## TiNi2 (space group Fd-3m, No. 227)
DFT-HSE06 results
B_0: 202 GPa

## Cu2CdGeSSe3 (space group Cm, No. 8)
PET-MAD-S 1.6 (machine-learned potential) results
B_0: 61 GPa

## In3Ga2Bi2 (space group C2/m, No. 12)
DFT-r2SCAN results
remark: doubtful: it relaxed to a cell whose proportions differ from the given one's by over 8%
B_0: 34 GPa

## NaAuTe (space group F-43m, No. 216)
PET-MAD-S 1.6 (machine-learned potential) results
B_0: 41 GPa

## Mo3Bi (space group Pm-3n, No. 223)
DFT-PBEsol results
B_0: 215 GPa

## Zn7S2Se2Te3 (space group R3m)
PET-OMat-S (machine-learned potential) results
B_0: 51 GPa

## Zn4S2SeTe (space group I-42m)
DFT-PBEsol results
B_0: 66 GPa

## HfZrS3Te (space group P3m1)
rVV10 results
B_0: 35 GPa

## Ca2TiGeO6 (space group Fm-3m, No. 225)
DFT-PBEsol results
B_0: 193 GPa

## Co3Al2Si (space group P4/mmm, No. 123)
DFT-PBEsol results
B_0: 204 GPa

## CaTlSbBr3Cl3 (space group P1)
DFT-PBEsol results
B_0: 15 GPa

## LiAlSe2O8 (space group C2/m)
DFT-PBEsol results
B_0: 40 GPa

## ZrSnO4 (space group P21/c)
PET-OMAD-S (machine-learned potential) results
B_0: 192 GPa

## Y3PdMg2 (space group P4/mmm, No. 123)
PET-OMat-S (machine-learned potential) results
B_0: 50 GPa

## BeCd4Se5 (space group I-4, No. 82)
DFT-PBEsol results
B_0: 56 GPa

## ScHfRhZn (space group P4mm)
DFT-PBEsol results
B_0: 121 GPa

## BaSrCaB2O6 (space group Cm, No. 8)
DFT-PBEsol results
B_0: 91 GPa

## CuAgCd2Ga2Se6 (space group P1, No. 1)
DFT-PBEsol results
B_0: 59 GPa

## SrNi2In3 (space group P6/mmm, No. 191)
PET-OMat-S (machine-learned potential) results
B_0: 66 GPa

## Cu2HgIn2SeS4 (space group Cm, No. 8)
PET-OMAD-S (machine-learned potential) results
B_0: 66 GPa

## KLiSe (space group P-6m2)
PET-MAD-S 1.6+D3(BJ) (machine-learned potential) results
B_0: 25 GPa

## W3Cr (space group Cmmm, No. 65)
DFT-PBEsol results
B_0: 306 GPa

## YZrSb2 (space group R-3m, No. 166)
DFT-PBEsol results
B_0: 82 GPa

## Ge4CuSSe4 (space group R3m, No. 160)
DFT-r2SCAN results
remark: doubtful: it relaxed to a cell whose proportions differ from the given one's by over 8%
B_0: 30 GPa

## lithium orthoantimonate (space group P-43n, No. 218)
DFT-PBEsol results
B_0: 61 GPa

## CuAl (space group Pmma, No. 51)
DFT-PBEsol results
B_0: 128 GPa

## Ba3OS2 (space group P-3m1, No. 164)
DFT-PBEsol results
B_0: 52 GPa

## Sc2AlN3 (space group C2/m)
PET-OMAD-S (machine-learned potential) results
B_0: 211 GPa

## Hf2TiNbGe2 (space group P-4m2, No. 115)
PET-OMat-S (machine-learned potential) results
B_0: 141 GPa

## W3Zn2CdIn6 (space group Fmmm, No. 69)
DFT-PBEsol results
B_0: 132 GPa

## Y3As2Bi (space group P-3m1, No. 164)
DFT-PBEsol results
B_0: 75 GPa

## K2SnNbO6 (space group Fm-3m)
DFT-r2SCAN results
B_0: 165 GPa